DFT results

When the Ir-Co-Ni compound IrCo₃Ni [Imm2] is calculated with DFT (r2SCAN) (remark: doubtful: it includes the strain energy of another functional's geometry), the E_f is 0.06 eV atom⁻¹.